{"formula": "Br6In2KTl3", "sg": "C2/m", "xc": "r2SCAN+rVV10", "mean energy of the filled indium 5s states measured from the valence band edge [eV]": -2.58, "5p orbital population per In atom (occupied states)": 0.8, "4p orbital population per Br atom (occupied states)": 5.4, "mean energy of the filled bromine 4p states measured from the valence band edge [eV]": -2.49}
{"formula": "S4TlV2", "sg": "Imm2", "xc": "r²SCAN", "mean energy of the filled sulfur 3p states measured from the valence band edge [eV]": -3.57}
{"formula": "LaRbSe2", "sg": "P6_3/mmc", "xc": "r2SCAN+rVV10", "mean energy of the filled selenium 4p states measured from the valence band edge [eV]": -0.97}
{"formula": "Cs2LiGeCl5", "sg": "Cmc21", "xc": "r2SCAN+rVV10", "mean energy of the filled chlorine 3p states measured from the valence band edge [eV]": -1.83}
{"formula": "CuLaSe3Sn", "sg": "P2_1/m", "xc": "r2SCAN+rVV10", "mean energy of the filled tin 5s states measured from the valence band edge [eV]": -5.62, "5p orbital population per Sn atom (occupied states)": 1.6, "4p orbital population per Se atom (occupied states)": 4.6, "mean energy of the filled selenium 4p states measured from the valence band edge [eV]": -2.97}
{"formula": "Br6KReTl", "sg": "P-31c", "xc": "r2SCAN+rVV10", "mean energy of the filled rhenium 5d states measured from the valence band edge [eV]": -2.75, "4p orbital population per Br atom (occupied states)": 5.4, "mean energy of the filled bromine 4p states measured from the valence band edge [eV]": -2.17}
{"formula": "Br3Cs3Ge2I4", "sg": "Immm", "xc": "r2SCAN+rVV10", "mean energy of the filled iodine 5p states measured from the valence band edge [eV]": -2.32, "4p orbital population per Br atom (occupied states)": 5.5, "mean energy of the filled bromine 4p states measured from the valence band edge [eV]": -2.86}
{"formula": "Rb2Cu2ThS4", "sg": "C2/m", "xc": "r²SCAN", "mean energy of the filled thorium 5f states measured from the valence band edge [eV]": -2.09, "3p orbital population per S atom (occupied states)": 4.9, "mean energy of the filled sulfur 3p states measured from the valence band edge [eV]": -3.23}
{"formula": "Br2Cl2CsGeTl", "sg": "I4mm", "xc": "r2SCAN+rVV10", "mean energy of the filled germanium 4s states measured from the valence band edge [eV]": -6.74, "4p orbital population per Ge atom (occupied states)": 1.6, "4p orbital population per Br atom (occupied states)": 5.5, "mean energy of the filled bromine 4p states measured from the valence band edge [eV]": -2.51, "3p orbital population per Cl atom (occupied states)": 5.4, "mean energy of the filled chlorine 3p states measured from the valence band edge [eV]": -3.69}
{"formula": "Cl6MgTiTl", "sg": "Cc", "xc": "r2SCAN+U+rVV10", "mean energy of the filled chlorine 3p states measured from the valence band edge [eV]": -3.11}
{"formula": "Rb2Se3Th", "sg": "C2/m", "xc": "r2SCAN+rVV10", "mean energy of the filled selenium 4p states measured from the valence band edge [eV]": -0.95}
{"formula": "Ag14Sn2Te9", "sg": "P-1", "xc": "r2SCAN+rVV10", "mean energy of the filled tellurium 5s states measured from the valence band edge [eV]": -11.53, "5p orbital population per Te atom (occupied states)": 4.6, "mean energy of the filled tellurium 5p states measured from the valence band edge [eV]": -2.96}
{"formula": "Ag2S2Se2SnSr", "sg": "C2", "xc": "r2SCAN+rVV10", "mean energy of the filled selenium 4p states measured from the valence band edge [eV]": -3.64, "3p orbital population per S atom (occupied states)": 4.9, "mean energy of the filled sulfur 3p states measured from the valence band edge [eV]": -3.95}
{"formula": "AgFrS3Th", "sg": "Cmcm", "xc": "r2SCAN+rVV10", "mean energy of the filled sulfur 3p states measured from the valence band edge [eV]": -1.83}
{"formula": "C16H19CrS2", "sg": "P-1", "xc": "r2SCAN+rVV10", "mean energy of the filled sulfur 3p states measured from the valence band edge [eV]": -2.88}
{"formula": "CuS3Sb", "sg": "R-3", "xc": "r2SCAN+rVV10", "mean energy of the filled sulfur 3p states measured from the valence band edge [eV]": -3.03}
{"formula": "KNaGa2Br8", "sg": "R-3", "xc": "r2SCAN+rVV10", "mean energy of the filled bromine 4p states measured from the valence band edge [eV]": -1.25}
{"formula": "TlHg2Br5", "sg": "Cmcm", "xc": "r2SCAN+rVV10", "mean energy of the filled bromine 4p states measured from the valence band edge [eV]": -1.64}
{"formula": "AlPb2S5Y", "sg": "Cmc2_1", "xc": "r²SCAN", "mean energy of the filled sulfur 3p states measured from the valence band edge [eV]": -2.15}
{"formula": "Br6CsPbTl", "sg": "P312", "xc": "r2SCAN+rVV10", "mean energy of the filled lead 6s states measured from the valence band edge [eV]": -6.09, "6p orbital population per Pb atom (occupied states)": 1.3, "4p orbital population per Br atom (occupied states)": 5.4, "mean energy of the filled bromine 4p states measured from the valence band edge [eV]": -1.36}
{"formula": "Br4Rb3Tl", "sg": "I4/mmm", "xc": "r2SCAN+rVV10", "mean energy of the filled bromine 4p states measured from the valence band edge [eV]": -1.45}
{"formula": "Rb4PbBr6", "sg": "R-3c", "xc": "r2SCAN+rVV10", "mean energy of the filled bromine 4p states measured from the valence band edge [eV]": -1.39}
{"formula": "H2Np2SSe", "sg": "P-3m1", "xc": "r²SCAN", "mean energy of the filled selenium 4p states measured from the valence band edge [eV]": -3.34, "3p orbital population per S atom (occupied states)": 4.5, "mean energy of the filled sulfur 3p states measured from the valence band edge [eV]": -3.57}
{"formula": "AgLaSrTe3", "sg": "Cmcm", "xc": "r2SCAN+rVV10", "mean energy of the filled tellurium 5s states measured from the valence band edge [eV]": -10.50, "5p orbital population per Te atom (occupied states)": 4.9, "mean energy of the filled tellurium 5p states measured from the valence band edge [eV]": -1.98}